r2SCAN+rVV10 gives an ultrathin sheet of SbVS₄ (space group P2/m, No. 10) (thickness of 2 layers) a work function of 5.79 eV.